* As on Ga's site near the interface of Al2O3 on As-terminated In0.5Ga0.5As(001), 5.4 Å into the In0.5Ga0.5As from interface 2, the lower As-terminated (001) face of In0.5Ga0.5As against Al2O3, at a site bonded to 4 As: HSE (remark: one site in one model; this method missed its lab check) effective U for charge state +1 0.24 eV, effective U for charge state 0 0.81 eV
* ZrN (Fm-3m), Br trapped at a vacancy of Zr, Br next to 6 N and 4 Zr, including the vacancy's formation, Br taken from Br2 gas, removed Zr referred to the pure element: PBEsol on rescaled r2SCAN geometries (remark: not checked against measurements) heat of solution without zero-point correction 7.45 eV, energy of solution corrected for zero-point vibrations using r2SCAN frequencies 7.48 eV
* the gas-phase dissociative ionization e⁻ + Co(CO)2(NO)(NH3) → Co(CO)2(NH3)⁺ + NO + 2 e⁻: CCSD(T)//ωB97X-D3(BJ) (remark: not checked against measurements; a large triples correction) thermodynamic threshold (T = 0 K) 8.20 eV
* the second transition state in the aqueous cleavage of the Si-O bond of SiF3-OSi(OH)3 (a cluster model of SiO2) by H3PO4, 6 further explicit waters, etchant at 1 mol/L, associative path; at this point: Si-O forms: ωB97M-V/SMD//B3LYP-D4 Wiberg bond order (WBO) of the silicon–oxygen bond to the leaving group 0.67, partial charge on the central Si from IAO population analysis 2.00 e, IAO charge on the leaving O -1.02 e, Si-O WBO (bond being formed) 0.06
* the gas-phase protolysis SiH3N(CH3)2 + PH3 → PH2SiH3 + HN(CH3)2: ωB97M-V//ωB97X-D3(BJ) (remark: this method missed its lab check on activation energies) Δ‡H at 298 K (singlet PES, referenced to separated reactants) 131.1 kJ mol⁻¹
* wurtzite GaN, pair made of a scandium-for-gallium substitution and a calcium-for-gallium substitution, charge state -1: r²SCAN (remark: such values missed their lab check, which had only other elements) initial-state ΔBE(Ga 2p) vs. defect-free crystal (single atom at r = 2.8 Å from defect center) -0.53 eV, initial-state ΔBE(Ga 2p) vs. defect-free crystal (single atom at r = 3.9 Å from defect center) -0.19 eV, Ga 2p core-electron binding energy shift ΔCEBE referenced to defect-free bulk (initial-state model, mean of 2 atoms at a distance of 4.2 Å from the defect centre) -0.28 eV, Ga 2p core-electron binding energy shift ΔCEBE referenced to defect-free bulk (initial-state model, mean of 2 atoms at a distance of 4.6 Å from the defect centre) -0.24 eV
* Al-site-doped AlP (F-43m) with 7.6×10²⁰ Si atoms per cm³ (3.12% of that sublattice), without spin-orbit coupling, periodic arrangement of neutral dopant atoms, undoped bulk r2SCAN cell dimensions: LAK on r2SCAN geometries (remark: the same calculation in HSE06 missed its lab check) computed host band gap change from the same number of free electrons alone (jellium countercharge, no dopant atoms) -0.004 eV, electron optical effective mass (undoped host, same electron concentration, jellium background) 0.450 m_e, intraband plasma frequency of the pure host at equal electron doping with a homogeneous neutralizing background 1.53 eV
* single palladium adatom on the (110) surface of tungsten with half a monolayer of oxygen ordered (2×1) in threefold hollow sites, no chemical reaction with the support: GGA-PBEsol (remark: the same calculation in r2SCAN+rVV10 missed its lab check) single-atom adsorption strength relative to the gas-phase atom (higher = more strongly bound) 4.20 eV
* zinc-blende InP (F-43m), Be on In's site next to a vacancy of P, charge 0, Cs symmetry, local vibrational mode: the 4th highest of 9: r²SCAN (remark: may lie within the host's longitudinal optical band) fraction of the mode's kinetic energy localized on the defect's Be atom 0.45, fraction of the mode's kinetic energy on a nearby P atom (larger contribution of 2 such atoms) 0.09, maximum kinetic energy distribution (KED) fraction among the 3 phosphorus atoms 2.17 Å from the defect's beryllium 0.09, 2nd highest kinetic energy distribution (KED) fraction among the 3 phosphorus atoms 2.17 Å from the defect's beryllium 0.08, squared amplitude of the normalised mass-weighted eigenvector on a P atom 2.17 Å from the defect Be, 3rd largest of 3 such values 0.08, normalised kinetic energy distribution (KED) weight of the P atom contributing less to the mode out of 2 nearby 0.02
* a-GaZnO (Ga:Zn = 2:1), O atom (bonded to 2 Ga and 1 Zn; to 3 Ga without the defect; 3.64 Å from the defect) at an O vacancy with one H 4.1 Å away (charge -1; as H on metal; the missing O was bonded to 2 Ga and 1 Zn; the metals nearest to the vacant site are Zn at 1.3 Å, Ga at 1.4 Å, Ga at 2.5 Å, Ga at 3.3 Å and Ga at 3.7 Å): LAK on r2SCAN geometries (remark: such values missed their lab check; a learned potential made the glass; metals trap two of the electrons; includes a lasting rearrangement of the glass) ¹⁷O C_Q 4.84 MHz
* In-Ga-Zn oxide (amorphous, 1:4:1 metal atomic ratio), Ga atom (bonded to 5 O; to 4 O without the defect; 2.92 Å from the defect) at an O vacancy (charge +2; the missing O was bonded to 3 Ga; nearest metals Ga at 2.4 Å, Ga at 2.7 Å, Ga at 2.9 Å, Ga at 3.3 Å and Ga at 3.5 Å): HSE06 on r2SCAN geometries (remark: such values missed their lab check; a learned potential made the glass) quadrupole interaction constant C_Q of the ⁷¹Ga nucleus -33.6 MHz
* wurtzite ZnO (P63mc), interstitial Mg, charge +2, no free-carrier scattering, 1e20 defects/cm³: HSE06 (partly with r2SCAN force constants) + T-matrix and Boltzmann transport (remark: the same calculation in r2SCAN missed its lab check on dopants that give free carriers; the defect's scattering is probably a little low; rough, as an atom is too loosely held to be harmonic) defect contribution to the mean phonon scattering rate at 1.5 THz 5.2 ns⁻¹, defect contribution to the mean phonon scattering rate at 2 THz 11 ns⁻¹, defect contribution to the mean phonon scattering rate at 3 THz 98 ns⁻¹, defect contribution to the mean phonon scattering rate at 4 THz 110 ns⁻¹
* Si(110) with one chemisorbed hydrogen atom on every atop site, one impact of a neutral 25 eV Ar atom, normal incidence, aim point 0.1 Å from the highest-lying Si, line–atom distances 0.91 Å (H, 1.2 Å above top) and 0.10 Å (Si, at top), 0 K slab, at the peak of the force on the projectile: r2SCAN+rVV10 on r2SCAN geometries (remark: not checked against measurements; one trajectory, not a mean) E_pot − E_pot(slab at rest, projectile at ∞) 12.53 eV
* elementary step CoCl2* → CoCl* + Cl* on CoSi(100) (Co/Si termination, CH3 precoverage 6.8 nm⁻²), in-plane cell area 1.17 nm²: harmonic transition-state theory on optB88-vdW//rev-vdW-DF2 (remark: the same calculation in rev-vdW-DF2 missed its lab check on clean surfaces' barriers; the barrier may be too high, as the path starts above the reactants' lowest state; the layer rearranges into a higher form than its reference, and a lower one may exist) log10 of the reactive sticking coefficient at 300 °C, neglecting site blocking by the layer 0.0
* rock salt AlN with P on 4.17% of the anion sites, stress-free, Al48P2N46 cell: LDA (remark: not checked against measurements) unit-cell dimension a 4.064 Å
* cubic ordered Mg0.25Zn0.75Se (P-43m), chromium-for-magnesium substitution, chemically ordered alloy, growth conditions giving the lowest formation energy, Δμ(Cr) = 0 eV, Δμ(Mg) = -1.47 eV with respect to elemental Cr and Mg: r2SCAN with HSE06 band edges (remark: not checked against measurements) formation energy at the VBM for charge state +2 -0.46 eV, formation energy at the VBM for charge state +1 -0.18 eV, formation energy at the VBM for charge state 0 0.79 eV, formation energy at the VBM for charge state -1 3.01 eV, formation energy (E_F = E_g/2) 0.79 eV
* GaF3(01-12) with a single GaF3 unit added, ligand transfer F* + Hhfac → hfac* + HF, which hands hfac to the added Ga atom (originally bonded to 6 F), surface area of 2.01 nm² per cell: RPBE//r2SCAN+rVV10 (remark: r2SCAN+rVV10 missed its lab check on barriers; a bond has opened before the start, over an unknown barrier; a lower path may exist; a surface atom is also pulled from its site; the barrier may be largely the molecule's release from another site) reaction barrier with respect to the adsorbed reactant -0.08 eV, E_TS relative to the separated reactants 0.66 eV, reverse activation energy from the adsorbed products 0.73 eV
* SiH2I2* dissociation to SiHI2* + H* over Si-precovered, Si-terminated TaSi2(10-12) (11.8 adatoms/nm²), in-plane cell area 1.53 nm²: harmonic transition-state theory on RPBE//rev-vdW-DF2 (remark: the reactant is unbound in this method, so this means little) log10 k_fwd (s⁻¹) at 200 °C 8.9, log10 k_fwd (s⁻¹) at 300 °C 9.5, log10 k_fwd (s⁻¹) at 400 °C 9.9
* monoclinic HfO2, pair made of an oxygen interstitial and a titanium-for-hafnium substitution, charge +1, spin 1/2, about C1 symmetry, nucleus: Hf with 8 O at 2.04 to 2.75 Å, 2.75 Å from the atom with the most spin: PBEsol on HSE06 geometries spin-up minus spin-down electron count in the atom's Voronoi cell 0.001 electrons
* amorphous In-Ga-Zn oxide (In:Ga:Zn = 2:3:1), In atom (bonded to 6 O; 3.90 Å from the defect) at an O vacancy holding one H (charge -1; as H on metal; the missing O was bonded to 2 In, 1 Ga and 1 Zn; nearest metals In at 1.7 Å, Zn at 2.2 Å, Ga at 2.3 Å, In at 3.1 Å and Ga at 3.4 Å): LAK on r2SCAN geometries (remark: such values missed their lab check, which had only other elements; a learned potential made the glass; it may ionize in a larger cell; metals trap two of the electrons, and in HSE06 such forms are almost never as stable as charge +1; the sign means little, as η is near 1) ¹¹⁵In C_Q 95 MHz
* structurally distorted (100)-oriented cubic TaN with a bare surface, surface Ta atom (bonded to 5 N, and to O of the adsorbate; 0.6 Å below the adsorbate-free surface's top heavy atom) beside intact adsorbed AlMe2(OiPr), adsorbed at an areal density of 0.65/nm²: RPBE ΔSCF on r2SCAN+rVV10 geometries (remark: its lab check passed, but had no case like this; the thin slab distorts; the surface is metastable, as it has a lower form; the slab is probably too thin, so it may be 0.4 eV off) Ta 4f7/2 CLS relative to the substrate component -0.06 eV
* hydrogen interstitial (H_i) in amorphous In-Si oxide with In:Si = 14:1, number of atoms: 152, sample index: 4, Fermi level: CBM, reference: ½H2: HISS (remark: a learned potential made the glass; not checked against measurements) formation energy at the most stable site in charge state +1 -1.00 eV, minimum formation energy across sites in the -1 charge state, excluding non-hydride configurations at -1 1.09 eV
* product-side complex on the gas-phase ligand-exchange pathway from AlF3 + SiCl(CH3)3 to AlClF2 + SiF(CH3)3, calculated as a singlet: ωB97X-D3(BJ) distance between the Al and F atoms whose bond is broken in the reaction 1.87 Å, MBO of the Al–F bond that breaks in the reaction 0.49, distance between the Si and Cl atoms whose bond is broken in the reaction 4.20 Å, MBO of the Si–Cl bond that breaks in the reaction 0.00, d(Al–Cl) for the bond formed by the reaction 2.10 Å, Mayer bond order of the Al–Cl bond formed in the reaction 1.15
* BAs (F-43m) with C on 6.25% of the B sites (2.3×10²¹ cm⁻³), periodic array of neutral dopants, at the undoped r2SCAN lattice, no spin-orbit coupling: r²SCAN (remark: not checked against measurements; the band is ill-defined at some k-points) Fermi-surface band velocity as a fraction of the undoped band's, corrected for folding by the dopant superlattice 0.91, retained spectral weight (unfolded band, Fermi surface) 73 %, C-derived fraction of the band at the Fermi level E_F 11 %, band weight on replaced host atom (undoped, at FS) 2.8 %
* m-ZrO2, pair made of a lanthanum-for-zirconium substitution and a lanthanum-for-zirconium substitution, charge -1, spin 1/2, about C1 symmetry, nucleus: La with 7 O at 2.25 to 2.44 Å, part of the defect, 4.38 Å from the atom with the most spin: PBEsol on HSE06 geometries (remark: this charge is never the stable one; the isotropic part lacks core polarization) A_iso(¹³⁹La) 7.24 MHz, axial component T of the ¹³⁹La A-tensor (A∥ = a_iso + 2T) 6.52 MHz
* oxidation of the In–As bond in the InAs cluster model In(OH)2(H2O)-AsH2 by H2O2 in aqueous solution, 1 further explicit water, etchant at 1 mol/L, an alternative to the lowest path found, multistep oxidation: ωB97M-V/SMD//B3LYP-D4 (remark: this method missed its lab check; probably too high, as this functional overestimates saddles with a long O-O bond; the metal has fewer neighbors than in many solids, so may react far more easily than its film; the metal may hold too few waters; ωB97M-V's barriers on metals are below measured ones) largest free energy barrier at 25 °C measured from the reactants or any preceding minimum 122.0 kJ mol⁻¹
* amorphous In2O3, O atom (bonded to 3 In; 3.27 Å from the defect) (the higher in coupling of 2 such) at interstitial H (charge -1; as a hydroxyl; nearest metals In at 2.7 Å, In at 2.8 Å, In at 2.9 Å, In at 3.2 Å and In at 3.7 Å): HSE06 on r2SCAN geometries (remark: such values missed their lab check; a learned potential made the glass; metals trap two of the electrons, and in HSE06 such forms are almost never as stable as charge +1) ¹⁷O C_Q 6.55 MHz
* aqueous species Pb(C6H4O7)(H2O)²⁻, seesaw, singlet, ligand bound by 1 alcohol O and 2 carboxyl O; ligand, in any protonation state: citrate: B3LYP-D4/C-PCM with 12 explicit outer waters average of the Pb–O(alcohol) bond lengths 2.255 Å, average Pb–O(carboxyl) bond length 2.471 Å, mean Pb–O(H2O) bond length 2.626 Å, number of H-bonds donated to outer-shell waters 1, number of hydrogen bonds donated to the solute by outer-shell water molecules 11
* Ni at the coincidence boundary between Rh (111) and TiN (001), solute coverage 1 atom per 1.00 nm², 16:11 coincidence cell, 4.3° rotation, TiN strained 2.4% and -0.8%: r²SCAN (remark: this method missed its lab check; an idealized interface, with no sites tried inside the TiN; the host has moments that may be an artifact) Rice-Wang embrittlement energy per solute atom, signed negative for embrittlers and positive for cohesion enhancers, solute ending up on the TiN fracture surface 2.13 eV, change in interfacial work of separation ΔW_sep per area, solute on the TiN side after fracture 0.34 J m-2
* fluorinated β-Ga2O3(010) with 11.6 F/nm², ligand transfer F* + CCl4 → Cl* + CFCl3, which hands Cl to a top Ga atom (originally bonded to 3 F and 2 O), surface area of 1.37 nm² per cell: rev-vdW-DF2//r2SCAN+rVV10 (remark: not checked against measurements; the surface is metastable, as it has a lower form) ΔE_min of the bound states found relative to the separated reactants -0.94 eV
* monoclinic Al7BN8 (Cm), silicon interstitial, ordered alloy: DD-RSH-CAM (remark: a lower state may be missing; not converged with the cell's size; this method missed its lab check) E(+2/+1) - E_VBM 3.80 eV, E_CBM - E(+2/+1) 2.09 eV, E(+1/0) - E_VBM 4.09 eV, E_CBM - E(+1/0) 1.80 eV, E(0/-1) - E_VBM 4.45 eV, E_CBM - E(0/-1) 1.44 eV
* the gas-phase insertion SiH2Cl2 + SiHCl → SiH2ClSiHCl2: ωB97X-D3(BJ) ΔS of reaction at 1 bar and 298 K -154.5 J/(mol K), ΔZPE_rxn 9.3 kJ mol⁻¹